Calculated properties

DFT-HSE06 gives a platinum dopant on a gallium site in gallium nitride (GaN) (charge +1, spin 1, about Cs symmetry, nucleus: Ga with 4 N at 1.93 to 1.99 Å, 3.24 Å from the atom with the most spin, mean of 2 alike) (remark: the ground state is unsure) a ⁶⁹Ga quadrupolar coupling constant CQ of 16.0 MHz, an asymmetry parameter of the electric-field-gradient (EFG) tensor of 0.28, an atomic spin population (Voronoi partitioning) of 0.007 electrons, a net s-electron spin within the atom's projector augmented-wave sphere of 0.001 electrons, an integrated p spin density inside the atomic PAW sphere of 0.005 electrons and a d-projected spin magnetization within the atom's PAW sphere of 0.002 electrons.